First-principles data

bare InP(110), reaction Sb(CH3)3(g) → Sb(CH3)2* + CH3* (dissociative adsorption; Sb(CH3)2 goes to the P atom and CH3 to the In atom) at two bonded surface atoms (bare In and bare P), 1.47 nm² cell by r²SCAN+rVV10 → TS bond length of the new Sb-P bond 2.96 Å, TS bond length of the new C-In bond 2.31 Å, TS bond length of the scissile Sb-C bond 2.87 Å